{"compound": "orthorhombic CdSiAsP", "space_group": "#24", "method": "r²SCAN+rVV10", "volume per atom [Å^3/atom]": 22.3}
{"compound": "rhombohedral Sn4InTe5(10-14) slab", "space_group": "#166", "method": "r²SCAN+rVV10", "workfunction [eV]": 4.58}
{"compound": "δ′-strontium metasilicate", "method": "r²SCAN with the gap of HSE06, with independent particles", "k (film, λ = 193 nm)": 0.00, "real part of the film's complex refractive index at 193 nm": 1.86}
{"compound": "orthorhombic PdSr3Ba2(015) slab", "space_group": "#71", "method": "r2SCAN meta-GGA", "remark": "perhaps lowered by a distortion", "surface energy [J/m2]": 0.39}
{"compound": "monoclinic InTeS", "space_group": "#14", "method": "HSEsol", "magnetic moment per atom [μB per atom]": 0.00}
{"compound": "orthorhombic GaY2Ge2", "space_group": "#71", "method": "r2SCAN meta-GGA", "phonon-limited resistivity along the most conductive direction at 300 K [micro-ohm cm]": 21.74}
{"compound": "FeNbTe3", "space_group": "P21/m", "system": "no spin", "method": "r2SCAN meta-GGA", "formation energy [eV atom⁻¹]": -0.19}
{"compound": "hexagonal W5N6(11-20) slab", "space_group": "#193", "method": "r²SCAN+rVV10", "workfunction [eV]": 5.19}